DFT results

1. Mo3S4 (space group R-3): DFT-r2SCAN (remark: without LO-TO splitting) highest zone-center phonon frequency 406 cm-1
2. Hf(AsO4)F (space group C2/m): DFT-r2SCAN highest polar longitudinal frequency 1056 cm-1